DFT results

At the DFT-r2SCAN level, Ag2HgAuF8 in P-1 shows a magnetic moment per atom of 0.08 Bohr magnetons per atom. At the r2SCAN+U level, Na2PbNpCl8 in P2/m shows a magnetic moment per atom of 0.25 Bohr magnetons per atom. According to DFT-r2SCAN, monoclinic Co6IrNi3 in P21/m has a magnetic moment per atom of 1.41 Bohr magnetons per atom. According to r2SCAN+rVV10, monoclinic Ni2Te3Ti in P21/m has a magnetic moment per atom of 0.00 Bohr magnetons per atom. At the r2SCAN+U level, monoclinic MnNa2O8SrV2 in P21/c shows a magnetic moment per atom of 0.36 Bohr magnetons per atom. According to DFT-r2SCAN, Zr2Co2Al in Cmmm has a magnetic moment per atom of 0.00 Bohr magnetons per atom. At the DFT-r2SCAN level, cubic GeSnV6 in Pm-3 shows a magnetic moment per atom of 0.11 Bohr magnetons per atom. At the DFT-r2SCAN level, monoclinic IrLiO6Sr3 in C2/c shows a magnetic moment per atom of 0.00 Bohr magnetons per atom. According to r2SCAN+rVV10, orthorhombic Ba2CeGaS5 in Cmc21 has a magnetic moment per atom of 0.00 Bohr magnetons per atom. According to r2SCAN+U, NaCo2As3O10 in P-1 has a magnetic moment per atom of 0.00 Bohr magnetons per atom. At the DFT-r2SCAN level, monoclinic CaCuO2 in C2/m shows a magnetic moment per atom of 0.00 Bohr magnetons per atom. At the DFT-r2SCAN level, monoclinic C3Cr2Ge3Nb4 in C2/c shows a magnetic moment per atom of 0.00 Bohr magnetons per atom. At the DFT-r2SCAN level, orthorhombic Ba2N3Ru in Cmce shows a magnetic moment per atom of 0.12 Bohr magnetons per atom. According to DFT-r2SCAN, cubic Al3Fe2Si in Fd-3m has a magnetic moment per atom of 0.00 Bohr magnetons per atom. At the DFT-r2SCAN level, orthorhombic Rh2SiV in Cmcm shows a magnetic moment per atom of 0.00 Bohr magnetons per atom. According to r2SCAN+U+rVV10, monoclinic C4H12N2O10P2V2 in P21/c has a magnetic moment per atom of 0.00 Bohr magnetons per atom.